Relaxed structures from a DFT study of interstitial N at the Si core of the basal 90° Shockley partial in SiC (P63mc)

They can include metastable forms and reference structures, such as a clean host or a free molecule. Learned potentials proposed many of the starting structures, and made any amorphous part.

The defect in the dipole's cell (C448NSi448, charge -3), relaxed in r2SCAN:
897
Lattice="19.5527 -20.1928 -1.5565 17.7566 20.1928 1.5522 0 0 12.3107" pbc="T T T"
C 8.89 -5.503 -0.066
C 17.58 -17.969 -0.013
Si 19.369 -17.345 -0.007
C 19.459 -15.45 -0.011
Si 15.942 -14.801 -0.014
Si 21.248 -14.827 -0.013
C 15.977 -12.906 -0.013
C 21.293 -12.921 -0.014
Si 14.213 -12.275 -0.015
Si 19.52 -12.291 -0.013
Si 24.86 -12.31 -0.02
C 14.208 -10.4 -0.015
C 19.524 -10.396 -0.013
C 24.868 -10.397 -0.015
Si 12.433 -9.79 -0.018
Si 17.746 -9.768 -0.013
Si 23.087 -9.755 -0.013
Si 28.432 -9.759 -0.017
C 12.412 -7.916 -0.022
C 17.721 -7.874 -0.012
C 23.076 -7.844 -0.01
C 28.44 -7.831 -0.01
Si 8.884 -7.352 -0.039
Si 14.173 -7.283 -0.015
Si 19.491 -7.241 -0.01
Si 24.86 -7.195 -0.009
Si 30.232 -7.203 -0.017
C 14.131 -5.405 -0.011
C 19.438 -5.352 -0.007
C 24.835 -5.283 -0.003
C 30.261 -5.291 -0.021
Si 10.645 -4.884 -0.022
Si 5.408 -4.81 -0.024
Si 15.877 -4.747 -0.007
Si 21.204 -4.705 -0.008
Si 32.083 -4.693 -0.011
Si 26.629 -4.609 0.019
C 10.653 -3.054 -0.011
C 5.489 -2.926 -0.02
C 15.777 -2.857 0.001
C 21.09 -2.812 -0.008
C 32.174 -2.801 -0.013
Si 13.992 -2.251 0.002
Si 3.788 -2.235 0.01
Si 19.271 -2.198 -0.003
Si 24.684 -2.102 0.021
Si 30.392 -2.101 -0.014
C 13.783 -0.365 0.026
C 19.055 -0.314 0.001
C 36.012 -0.308 -0.001
C 24.326 -0.231 -0.014
C 26.589 -2.679 0.077
C 4.051 -0.347 0.071
Si 5.928 0.249 0.122
Si 11.988 0.232 0.07
N 26.799 0.085 1.232
Si 9.402 0.211 1.2
C 8.072 -3.026 1.361
C 8.961 2.098 1.412
C 20.232 -17.982 1.533
C 22.123 -15.466 1.528
C 16.808 -15.434 1.525
Si 23.924 -14.851 1.521
Si 18.588 -14.815 1.525
C 13.33 -12.882 1.523
C 18.631 -12.914 1.525
C 23.963 -12.938 1.52
Si 16.864 -12.285 1.524
Si 22.187 -12.297 1.524
C 11.552 -10.41 1.521
C 16.863 -10.399 1.524
C 22.193 -10.394 1.525
C 27.541 -10.407 1.521
Si 9.776 -9.807 1.516
Si 15.088 -9.777 1.524
Si 20.412 -9.763 1.526
Si 25.761 -9.754 1.524
C 9.766 -7.942 1.506
C 15.064 -7.893 1.523
C 20.391 -7.862 1.528
C 25.76 -7.832 1.529
Si 11.531 -7.324 1.522
Si 16.826 -7.257 1.527
Si 22.168 -7.226 1.529
Si 27.547 -7.184 1.533
C 6.257 -5.456 1.513
C 11.51 -5.463 1.526
C 16.774 -5.372 1.531
C 22.121 -5.33 1.532
C 27.554 -5.266 1.546
Si 8.029 -4.874 1.454
Si 13.244 -4.785 1.528
Si 18.529 -4.726 1.532
Si 23.898 -4.673 1.532
Si 29.385 -4.652 1.533
C 2.888 -2.873 1.54
C 13.17 -2.896 1.54
C 18.416 -2.834 1.535
C 23.786 -2.778 1.535
C 29.455 -2.765 1.537
Si 6.371 -2.354 1.525
Si 11.398 -2.307 1.525
Si 16.614 -2.216 1.541
Si 21.949 -2.175 1.534
Si 33.119 -2.173 1.532
C 21.703 -0.293 1.529
C 33.382 -0.288 1.524
Si 19.9 0.326 1.538
Si 35.167 0.333 1.536
Si 29.807 0.416 1.458
Si 25.15 0.472 1.502
C 14.375 2.18 1.548
C 19.724 2.221 1.539
C 24.939 2.327 1.543
C 30.056 2.312 1.531
Si 5.177 2.798 1.541
Si 10.743 2.76 1.515
Si 16.147 2.822 1.543
Si 21.472 2.862 1.536
Si 31.844 2.887 1.532
C 5.252 4.699 1.535
C 10.687 4.663 1.529
C 16.066 4.713 1.54
C 21.397 4.749 1.539
C 31.922 4.781 1.537
Si 7.057 5.308 1.509
Si 12.467 5.317 1.537
Si 17.836 5.354 1.539
Si 23.152 5.396 1.54
Si 28.427 5.453 1.539
C 7.086 7.231 1.525
C 12.448 7.228 1.539
C 17.799 7.25 1.539
C 23.12 7.279 1.538
C 28.426 7.323 1.538
Si 10.657 7.856 1.536
Si 16.013 7.869 1.54
Si 21.344 7.884 1.538
Si 26.654 7.914 1.539
C 10.658 9.774 1.541
C 16.007 9.764 1.542
C 21.33 9.764 1.538
C 26.645 9.777 1.532
Si 14.228 10.403 1.543
Si 19.558 10.395 1.54
Si 24.87 10.382 1.534
C 14.25 12.307 1.546
C 19.572 12.285 1.542
C 24.866 12.251 1.531
Si 16.038 12.929 1.545
Si 21.347 12.899 1.539
C 16.095 14.82 1.549
C 21.389 14.779 1.541
Si 17.889 15.449 1.549
Si 27.644 -2.119 1.645
C 11.153 -0.421 1.591
C 1.344 -0.32 1.552
C 16.39 -0.331 1.558
Si 3.148 0.306 1.569
Si 14.568 0.286 1.582
C 3.352 2.193 1.551
Si 26.69 2.922 1.56
C 26.674 4.812 1.557
C 18.005 17.342 1.556
Si 16.255 17.994 1.554
C 6.742 -0.521 1.759
C 28.009 -0.307 2.02
C 8.275 -0.524 2.471
Si 8.809 -2.352 2.903
Si 8.883 -7.338 3.04
C 8.879 -5.479 3.017
Si 10.619 -4.828 3.047
C 24.376 -0.251 3.038
C 30.754 -0.228 2.996
Si 32.526 0.359 3.04
Si 7.936 2.725 2.969
C 7.956 4.646 3.026
C 17.571 -17.967 3.063
Si 19.364 -17.344 3.066
C 19.456 -15.449 3.066
Si 15.956 -14.786 3.065
Si 21.245 -14.827 3.066
C 15.984 -12.897 3.065
C 21.292 -12.921 3.063
Si 14.214 -12.281 3.064
Si 19.519 -12.292 3.065
Si 24.862 -12.312 3.057
C 14.21 -10.405 3.063
C 19.523 -10.397 3.065
C 24.868 -10.398 3.063
Si 12.435 -9.796 3.059
Si 17.745 -9.769 3.065
Si 23.085 -9.758 3.065
Si 28.432 -9.758 3.063
C 12.419 -7.926 3.055
C 17.72 -7.875 3.066
C 23.072 -7.849 3.068
C 28.44 -7.831 3.072
Si 14.175 -7.283 3.061
Si 19.49 -7.243 3.067
Si 24.854 -7.203 3.069
Si 30.232 -7.203 3.075
C 14.134 -5.406 3.063
C 19.436 -5.353 3.071
C 24.824 -5.299 3.072
C 30.26 -5.29 3.086
Si 5.408 -4.816 3.062
Si 15.876 -4.746 3.069
Si 21.202 -4.708 3.071
Si 32.082 -4.691 3.075
Si 26.612 -4.632 3.082
C 5.495 -2.941 3.071
C 10.576 -2.935 3.054
C 15.774 -2.854 3.077
C 21.085 -2.816 3.071
C 32.174 -2.796 3.081
C 26.545 -2.718 3.099
Si 3.783 -2.245 3.08
Si 13.983 -2.245 3.084
Si 19.268 -2.199 3.074
Si 24.673 -2.131 3.061
Si 30.397 -2.096 3.069
C 3.97 -0.352 3.111
C 13.698 -0.365 3.138
C 19.047 -0.315 3.071
C 36.01 -0.306 3.082
Si 5.759 0.246 3.146
Si 0.505 0.322 3.097
Si 17.246 0.311 3.084
Si 22.545 0.353 3.06
C 6.064 2.133 3.067
C 11.655 2.121 3.084
C 17.064 2.206 3.08
C 22.355 2.244 3.077
C 32.699 2.254 3.069
Si 2.483 2.828 3.093
Si 13.445 2.783 3.088
Si 18.821 2.842 3.075
Si 24.085 2.91 3.084
Si 34.48 2.865 3.073
Si 29.28 2.992 3.086
C 13.375 4.683 3.078
C 18.74 4.731 3.076
C 24.035 4.788 3.084
C 29.302 4.851 3.078
Si 9.757 5.279 3.064
Si 15.155 5.335 3.079
Si 20.5 5.371 3.075
Si 25.792 5.429 3.083
Si 31.074 5.432 3.076
C 9.765 7.21 3.074
C 15.124 7.239 3.079
C 20.463 7.262 3.076
C 25.772 7.303 3.077
Si 7.983 7.864 3.068
Si 13.334 7.861 3.08
Si 18.684 7.877 3.077
Si 23.998 7.898 3.075
Si 29.314 7.916 3.076
C 13.332 9.767 3.082
C 18.672 9.764 3.079
C 23.985 9.768 3.073
Si 11.551 10.421 3.08
Si 16.897 10.399 3.08
Si 22.213 10.389 3.076
C 11.567 12.343 3.085
C 16.918 12.295 3.083
C 22.217 12.269 3.077
Si 18.698 12.918 3.082
Si 23.991 12.869 3.069
Si 13.364 12.952 3.085
C 13.411 14.848 3.089
C 18.753 14.805 3.086
Si 20.537 15.428 3.083
Si 15.22 15.466 3.088
C 15.331 17.36 3.092
Si 18.91 17.981 3.095
Si 11.819 0.222 3.185
C 27.541 2.351 3.15
Si 27.907 0.565 3.637
Si 8.333 0.219 4.295
C 8.057 -3.005 4.494
Si 29.998 0.539 4.525
C 8.79 2.085 4.502
C 20.227 -17.98 4.607
Si 22.035 -17.359 4.61
C 22.122 -15.463 4.603
C 16.81 -15.436 4.604
Si 23.921 -14.853 4.596
Si 18.591 -14.813 4.606
C 13.326 -12.89 4.603
C 18.631 -12.914 4.604
C 23.963 -12.938 4.596
Si 16.864 -12.285 4.605
Si 22.186 -12.298 4.601
C 11.552 -10.409 4.597
C 16.863 -10.398 4.604
C 22.193 -10.396 4.604
C 27.54 -10.409 4.598
Si 9.776 -9.807 4.59
Si 15.088 -9.776 4.601
Si 20.412 -9.764 4.605
Si 25.761 -9.754 4.602
C 9.766 -7.943 4.578
C 15.063 -7.891 4.601
C 20.391 -7.862 4.607
C 25.758 -7.832 4.608
Si 11.53 -7.321 4.585
Si 16.825 -7.257 4.605
Si 22.168 -7.225 4.607
Si 27.543 -7.181 4.613
C 6.258 -5.462 4.594
C 11.508 -5.457 4.579
C 16.773 -5.372 4.608
C 22.122 -5.329 4.61
C 27.533 -5.252 4.627
Si 8.021 -4.865 4.553
Si 13.25 -4.796 4.601
Si 18.529 -4.726 4.61
Si 23.901 -4.674 4.612
Si 29.336 -4.6 4.612
C 2.89 -2.868 4.62
C 13.185 -2.917 4.612
C 18.414 -2.834 4.613
C 23.801 -2.774 4.612
C 29.332 -2.628 4.613
Si 11.418 -2.36 4.624
Si 6.375 -2.294 4.607
Si 16.615 -2.216 4.616
Si 21.948 -2.174 4.609
Si 33.122 -2.171 4.609
C 1.359 -0.32 4.645
C 16.403 -0.331 4.622
C 21.68 -0.294 4.588
C 33.349 -0.282 4.6
Si 14.593 0.288 4.638
Si 19.885 0.326 4.604
Si 35.151 0.336 4.614
Si 25.091 0.384 4.622
C 3.365 2.188 4.635
C 14.39 2.182 4.621
C 19.714 2.221 4.613
C 24.951 2.285 4.628
C 30.152 2.398 4.622
Si 10.674 2.688 4.595
Si 5.196 2.783 4.63
Si 16.154 2.824 4.619
Si 21.46 2.863 4.61
Si 31.899 2.937 4.617
C 10.655 4.622 4.609
C 5.258 4.689 4.615
C 16.07 4.715 4.616
C 21.392 4.751 4.613
C 26.661 4.835 4.634
C 31.946 4.811 4.616
Si 7.065 5.296 4.586
Si 12.45 5.296 4.615
Si 17.838 5.356 4.615
Si 23.143 5.41 4.611
Si 28.428 5.444 4.623
C 7.088 7.224 4.603
C 12.44 7.216 4.616
C 17.8 7.251 4.616
C 23.116 7.288 4.612
C 28.428 7.316 4.617
Si 10.655 7.855 4.613
Si 16.014 7.87 4.617
Si 21.341 7.888 4.614
Si 26.653 7.912 4.613
C 10.658 9.774 4.618
C 16.007 9.764 4.619
C 21.328 9.766 4.615
C 26.645 9.775 4.607
Si 14.228 10.405 4.62
Si 19.557 10.396 4.618
Si 24.87 10.384 4.61
C 14.25 12.309 4.623
C 19.571 12.285 4.62
C 24.868 12.255 4.607
Si 16.038 12.931 4.623
Si 21.345 12.898 4.617
C 16.095 14.822 4.626
C 21.388 14.777 4.619
Si 17.89 15.451 4.625
C 18.004 17.346 4.633
Si 16.253 17.995 4.632
Si 27.364 -2.067 4.678
C 6.59 -0.402 4.687
Si 3.175 0.301 4.667
Si 26.666 2.973 4.656
C 11.024 -0.533 4.834
C 26.837 -0.245 4.863
C 9.482 -0.552 5.51
Si 8.975 -2.382 5.968
C 17.579 -17.968 6.144
Si 19.369 -17.345 6.149
C 19.459 -15.45 6.144
Si 15.944 -14.801 6.143
Si 21.248 -14.827 6.143
C 15.976 -12.906 6.141
C 21.293 -12.922 6.142
Si 14.212 -12.278 6.14
Si 19.52 -12.292 6.143
Si 24.86 -12.311 6.135
C 14.208 -10.402 6.139
C 19.524 -10.397 6.143
C 24.867 -10.398 6.141
Si 12.433 -9.789 6.136
Si 17.746 -9.768 6.143
Si 23.085 -9.757 6.143
Si 28.433 -9.761 6.139
C 12.413 -7.915 6.132
C 17.72 -7.874 6.144
C 23.073 -7.847 6.146
C 28.441 -7.835 6.146
Si 8.884 -7.351 6.115
Si 14.173 -7.282 6.14
Si 19.489 -7.242 6.146
Si 24.856 -7.201 6.147
Si 30.232 -7.204 6.139
C 8.89 -5.503 6.089
C 14.132 -5.405 6.145
C 19.435 -5.352 6.148
C 30.26 -5.29 6.135
Si 10.645 -4.884 6.133
Si 5.408 -4.81 6.131
Si 15.877 -4.747 6.148
Si 21.201 -4.707 6.148
Si 32.081 -4.689 6.144
C 10.654 -3.054 6.144
C 5.49 -2.926 6.135
C 21.082 -2.813 6.149
C 32.166 -2.789 6.142
Si 30.381 -2.106 6.134
C 24.216 -0.26 6.127
C 30.688 -0.222 6.105
Si 22.475 0.35 6.139
Si 32.513 0.367 6.135
C 11.681 2.124 6.141
C 22.334 2.248 6.148
Si 7.944 2.723 6.092
Si 24.055 2.936 6.145
C 7.958 4.647 6.125
C 24.023 4.808 6.146
Si 9.758 5.285 6.142
Si 7.983 7.864 6.145
C 23.983 9.772 6.15
Si 23.991 12.867 6.148
C 24.826 -5.292 6.155
Si 26.617 -4.625 6.187
C 15.778 -2.856 6.156
C 26.557 -2.701 6.248
Si 13.992 -2.251 6.158
Si 3.788 -2.235 6.165
Si 19.266 -2.197 6.151
Si 24.638 -2.117 6.177
C 13.784 -0.364 6.182
C 4.052 -0.346 6.227
C 19.044 -0.312 6.153
C 36.001 -0.306 6.152
Si 11.988 0.232 6.225
Si 0.491 0.324 6.168
Si 17.236 0.31 6.165
C 6.096 2.141 6.183
C 17.059 2.204 6.16
C 32.704 2.255 6.156
C 27.503 2.357 6.209
Si 13.458 2.796 6.151
Si 18.818 2.84 6.156
Si 29.267 2.944 6.172
Si 34.483 2.863 6.159
C 13.382 4.69 6.154
C 18.738 4.73 6.155
C 29.293 4.821 6.163
Si 15.158 5.338 6.155
Si 20.499 5.372 6.153
Si 31.067 5.42 6.156
Si 25.779 5.45 6.16
C 9.765 7.212 6.151
C 15.127 7.24 6.156
C 20.463 7.262 6.154
C 25.768 7.317 6.152
Si 13.336 7.86 6.154
Si 18.683 7.877 6.156
Si 23.993 7.904 6.152
Si 29.314 7.919 6.153
C 13.334 9.765 6.157
C 18.672 9.764 6.157
Si 11.554 10.415 6.158
Si 16.897 10.399 6.158
Si 22.211 10.391 6.154
C 11.573 12.331 6.162
C 16.918 12.296 6.161
C 22.217 12.27 6.154
Si 18.698 12.919 6.159
Si 13.367 12.95 6.163
C 13.416 14.847 6.166
C 18.753 14.807 6.163
Si 20.537 15.431 6.161
Si 15.221 15.467 6.165
C 15.332 17.362 6.169
Si 18.911 17.982 6.175
Si 5.928 0.249 6.278
Si 27.141 0.541 6.536
Si 9.402 0.211 7.355
C 8.072 -3.025 7.516
Si 8.029 -4.874 7.609
Si 25.059 0.54 7.588
C 8.961 2.098 7.568
C 20.231 -17.982 7.689
C 22.123 -15.467 7.684
C 16.81 -15.435 7.681
Si 23.924 -14.851 7.676
Si 18.588 -14.815 7.682
C 13.33 -12.882 7.679
C 18.631 -12.914 7.681
C 23.963 -12.938 7.676
Si 16.864 -12.286 7.68
Si 22.187 -12.297 7.68
C 11.552 -10.406 7.675
C 16.863 -10.399 7.68
C 22.193 -10.394 7.682
C 27.541 -10.408 7.677
Si 9.775 -9.806 7.672
Si 15.088 -9.777 7.678
Si 20.411 -9.764 7.682
Si 25.761 -9.755 7.68
C 9.765 -7.941 7.662
C 15.063 -7.893 7.678
C 20.39 -7.863 7.684
C 25.76 -7.833 7.685
Si 11.531 -7.323 7.677
Si 16.826 -7.257 7.683
Si 22.166 -7.227 7.685
Si 27.549 -7.189 7.689
C 6.257 -5.456 7.668
C 11.51 -5.463 7.681
C 16.774 -5.371 7.687
C 22.117 -5.332 7.688
C 27.558 -5.275 7.7
Si 13.244 -4.784 7.683
Si 18.529 -4.726 7.688
Si 23.892 -4.676 7.692
Si 29.385 -4.655 7.69
C 2.887 -2.873 7.695
C 13.171 -2.896 7.696
C 18.416 -2.833 7.693
C 23.769 -2.784 7.697
C 29.458 -2.761 7.694
Si 6.371 -2.354 7.68
Si 11.399 -2.307 7.68
Si 16.614 -2.215 7.698
Si 21.936 -2.173 7.692
Si 33.114 -2.172 7.689
Si 27.661 -2.099 7.745
C 11.154 -0.42 7.746
C 1.341 -0.32 7.705
C 16.392 -0.33 7.716
C 21.667 -0.292 7.687
C 33.354 -0.282 7.677
Si 3.147 0.306 7.723
Si 14.569 0.286 7.739
Si 19.881 0.328 7.695
Si 35.155 0.335 7.689
Si 29.948 0.39 7.694
C 3.351 2.193 7.706
C 14.375 2.18 7.704
C 19.714 2.222 7.694
C 30.085 2.286 7.707
C 24.895 2.399 7.695
Si 5.177 2.798 7.696
Si 10.744 2.76 7.671
Si 16.148 2.821 7.7
Si 21.459 2.865 7.691
Si 31.86 2.888 7.699
Si 26.646 3.016 7.724
C 5.251 4.699 7.691
C 10.688 4.663 7.684
C 16.067 4.713 7.696
C 21.391 4.752 7.693
C 31.925 4.779 7.695
C 26.657 4.869 7.703
Si 7.056 5.307 7.664
Si 12.467 5.317 7.692
Si 17.837 5.354 7.695
Si 23.142 5.408 7.694
Si 28.427 5.459 7.695
C 7.086 7.231 7.681
C 12.448 7.227 7.694
C 17.8 7.25 7.695
C 23.116 7.288 7.692
C 28.427 7.327 7.691
Si 10.658 7.855 7.692
Si 16.014 7.869 7.696
Si 21.341 7.888 7.693
Si 26.652 7.921 7.69
C 10.659 9.773 7.696
C 16.007 9.764 7.697
C 21.328 9.766 7.693
C 26.645 9.782 7.685
Si 14.228 10.403 7.697
Si 19.557 10.396 7.695
Si 24.868 10.385 7.689
C 14.25 12.308 7.701
C 19.571 12.286 7.697
C 24.866 12.252 7.686
Si 16.038 12.93 7.7
Si 21.346 12.9 7.694
C 16.095 14.822 7.704
C 21.389 14.78 7.696
Si 17.889 15.45 7.704
C 18.002 17.344 7.71
Si 16.251 17.995 7.708
C 28.184 -0.251 7.802
C 6.742 -0.521 7.915
C 8.275 -0.524 8.627
Si 8.809 -2.352 9.059
Si 7.936 2.724 9.124
C 17.575 -17.968 9.222
Si 19.366 -17.345 9.224
C 19.456 -15.45 9.222
Si 15.952 -14.79 9.22
Si 21.245 -14.827 9.222
C 15.983 -12.9 9.22
C 21.292 -12.921 9.219
Si 14.215 -12.277 9.218
Si 19.519 -12.292 9.22
Si 24.862 -12.312 9.213
C 14.21 -10.402 9.217
C 19.523 -10.397 9.221
C 24.869 -10.398 9.219
Si 12.435 -9.795 9.215
Si 17.745 -9.769 9.22
Si 23.086 -9.757 9.221
Si 28.433 -9.759 9.219
C 12.418 -7.925 9.211
C 17.72 -7.875 9.221
C 23.075 -7.846 9.223
C 28.442 -7.833 9.228
Si 8.883 -7.338 9.196
Si 14.175 -7.283 9.216
Si 19.49 -7.242 9.223
Si 24.857 -7.198 9.225
Si 30.233 -7.204 9.231
C 8.879 -5.478 9.172
C 14.134 -5.406 9.218
C 19.436 -5.352 9.227
C 24.83 -5.29 9.226
C 30.263 -5.29 9.241
Si 5.408 -4.816 9.218
Si 10.619 -4.828 9.202
Si 15.876 -4.745 9.225
Si 21.202 -4.706 9.229
Si 32.086 -4.695 9.231
Si 26.622 -4.621 9.224
C 5.495 -2.941 9.226
C 10.576 -2.935 9.21
C 15.774 -2.854 9.234
C 21.085 -2.814 9.234
C 32.182 -2.803 9.238
C 26.569 -2.698 9.218
Si 3.782 -2.245 9.235
Si 13.983 -2.245 9.24
Si 19.269 -2.197 9.234
Si 24.676 -2.111 9.203
Si 30.412 -2.099 9.238
C 19.049 -0.313 9.237
C 36.005 -0.306 9.233
C 24.343 -0.235 9.16
C 30.778 -0.241 9.227
Si 0.503 0.322 9.249
Si 17.247 0.312 9.245
Si 22.532 0.357 9.203
Si 32.534 0.356 9.235
C 6.064 2.133 9.222
C 11.655 2.121 9.24
C 17.064 2.206 9.238
C 22.341 2.25 9.23
C 32.707 2.251 9.235
C 27.511 2.412 9.244
Si 2.483 2.828 9.248
Si 13.445 2.783 9.244
Si 18.821 2.842 9.234
Si 24.058 2.94 9.242
Si 34.484 2.864 9.234
Si 29.274 2.985 9.243
C 7.956 4.646 9.181
C 13.375 4.683 9.234
C 18.74 4.731 9.234
C 24.024 4.812 9.241
C 29.302 4.851 9.228
Si 9.757 5.279 9.219
Si 15.155 5.335 9.235
Si 20.501 5.372 9.234
Si 31.073 5.431 9.234
Si 25.775 5.466 9.236
C 9.765 7.209 9.229
C 15.125 7.239 9.235
C 20.464 7.263 9.233
C 25.765 7.329 9.229
Si 7.983 7.863 9.223
Si 13.335 7.861 9.235
Si 18.684 7.877 9.233
Si 23.992 7.908 9.232
Si 29.315 7.922 9.229
C 13.332 9.767 9.237
C 18.672 9.764 9.234
C 23.981 9.775 9.229
Si 11.552 10.42 9.236
Si 16.897 10.399 9.236
Si 22.21 10.392 9.232
C 11.568 12.342 9.24
C 16.918 12.296 9.238
C 22.216 12.272 9.232
Si 18.698 12.919 9.237
Si 23.99 12.87 9.225
Si 13.364 12.952 9.239
C 13.411 14.849 9.241
C 18.753 14.806 9.24
Si 20.537 15.428 9.238
Si 15.22 15.468 9.243
C 15.327 17.363 9.246
Si 18.908 17.981 9.249
C 3.969 -0.352 9.265
C 13.699 -0.365 9.295
Si 5.758 0.246 9.301
Si 11.819 0.222 9.341
Si 27.836 0.583 9.43
Si 8.333 0.219 10.45
C 8.057 -3.005 10.649
Si 9.776 -9.808 10.748
C 9.766 -7.944 10.735
Si 11.53 -7.321 10.741
C 6.257 -5.462 10.75
C 11.508 -5.457 10.735
Si 8.021 -4.865 10.708
C 26.827 -0.226 10.696
Si 25.111 0.408 10.725
C 8.79 2.085 10.657
Si 7.065 5.296 10.741
C 20.23 -17.98 10.763
Si 22.037 -17.359 10.765
C 22.123 -15.463 10.758
C 16.808 -15.438 10.76
Si 23.921 -14.853 10.752
Si 18.589 -14.814 10.761
C 13.331 -12.879 10.757
C 18.631 -12.914 10.76
C 23.963 -12.938 10.752
Si 16.864 -12.285 10.76
Si 22.187 -12.297 10.757
C 11.552 -10.408 10.754
C 16.863 -10.398 10.759
C 22.194 -10.394 10.759
C 27.54 -10.408 10.754
Si 15.088 -9.775 10.757
Si 20.413 -9.762 10.76
Si 25.761 -9.752 10.758
C 15.063 -7.891 10.757
C 20.393 -7.86 10.762
C 25.76 -7.829 10.763
Si 16.825 -7.257 10.76
Si 22.172 -7.221 10.763
Si 27.544 -7.177 10.765
C 16.773 -5.371 10.764
C 22.128 -5.323 10.765
C 27.538 -5.248 10.774
Si 13.25 -4.796 10.757
Si 18.529 -4.726 10.766
Si 23.909 -4.662 10.767
Si 29.34 -4.597 10.766
C 2.89 -2.868 10.776
C 13.184 -2.917 10.767
C 18.415 -2.834 10.771
C 23.821 -2.759 10.768
C 29.343 -2.624 10.765
Si 11.418 -2.361 10.779
Si 6.374 -2.294 10.762
Si 16.615 -2.216 10.773
Si 21.962 -2.171 10.766
Si 33.129 -2.175 10.769
Si 27.385 -2.042 10.798
C 6.589 -0.402 10.842
C 1.358 -0.32 10.798
C 16.404 -0.331 10.781
C 21.711 -0.29 10.758
C 33.371 -0.288 10.768
Si 3.175 0.301 10.821
Si 14.594 0.288 10.795
Si 19.901 0.327 10.77
Si 35.159 0.335 10.774
Si 29.866 0.524 10.764
C 3.365 2.188 10.79
C 14.39 2.182 10.777
C 19.718 2.221 10.774
C 24.95 2.303 10.759
C 30.13 2.389 10.778
Si 10.674 2.688 10.751
Si 5.196 2.783 10.785
Si 16.155 2.824 10.776
Si 21.464 2.863 10.773
Si 31.882 2.92 10.775
Si 26.653 3.02 10.766
C 10.655 4.622 10.764
C 5.258 4.689 10.77
C 16.071 4.715 10.773
C 21.394 4.751 10.773
C 31.942 4.804 10.771
C 26.654 4.873 10.764
Si 12.45 5.296 10.771
Si 17.839 5.356 10.772
Si 23.145 5.412 10.778
Si 28.428 5.461 10.77
C 7.088 7.224 10.759
C 12.44 7.216 10.771
C 17.801 7.251 10.772
C 23.117 7.29 10.773
C 28.428 7.329 10.767
Si 10.656 7.855 10.768
Si 16.015 7.87 10.773
Si 21.342 7.888 10.772
Si 26.652 7.915 10.771
C 10.659 9.773 10.773
C 16.007 9.764 10.774
C 21.328 9.767 10.771
C 26.644 9.778 10.765
Si 14.228 10.404 10.775
Si 19.557 10.396 10.773
Si 24.869 10.386 10.767
C 14.251 12.309 10.777
C 19.57 12.285 10.775
C 24.867 12.256 10.763
Si 16.038 12.931 10.777
Si 21.345 12.899 10.773
C 16.095 14.822 10.78
C 21.388 14.778 10.775
Si 17.89 15.451 10.78
C 18.004 17.346 10.787
Si 16.252 17.995 10.787
C 11.024 -0.533 10.99
C 9.481 -0.552 11.666
Si 8.974 -2.382 12.123
Si 27.695 0.604 12.117
Si 7.943 2.723 12.247
C 30.742 -0.245 12.281
Si 0.496 0.323 12.324
Si 17.241 0.31 12.322
Si 32.521 0.35 12.304
Si 22.537 0.357 12.301
C 6.096 2.141 12.338
C 11.68 2.124 12.296
C 17.063 2.204 12.317
C 22.355 2.249 12.308
C 32.7 2.246 12.312
C 27.511 2.457 12.276
Si 13.457 2.796 12.307
Si 18.822 2.839 12.313
Si 24.088 2.914 12.306
Si 34.478 2.86 12.314
Si 29.266 2.998 12.3
C 7.958 4.647 12.28
C 13.381 4.69 12.309
C 18.74 4.729 12.312
C 24.036 4.792 12.309
C 29.302 4.862 12.31
Si 9.758 5.285 12.298
Si 15.158 5.338 12.31
Si 20.501 5.37 12.311
Si 25.793 5.433 12.324
Si 31.072 5.434 12.308
C 9.765 7.213 12.306
C 15.126 7.24 12.311
C 20.464 7.261 12.311
C 25.773 7.307 12.315
Si 7.983 7.864 12.301
Si 13.336 7.86 12.309
Si 18.684 7.877 12.312
Si 23.998 7.9 12.311
Si 29.315 7.919 12.309
C 13.334 9.765 12.312
C 18.672 9.764 12.312
C 23.985 9.769 12.307
Si 11.554 10.415 12.313
Si 16.897 10.399 12.314
Si 22.212 10.389 12.309
C 11.573 12.33 12.318
C 16.918 12.296 12.316
C 22.217 12.269 12.31
Si 13.367 12.948 12.318
Si 18.698 12.918 12.315
Si 23.991 12.867 12.304
C 13.418 14.842 12.321
C 18.753 14.806 12.318
Si 20.537 15.431 12.317
Si 15.223 15.464 12.321
C 15.337 17.358 12.326
Si 18.911 17.981 12.33
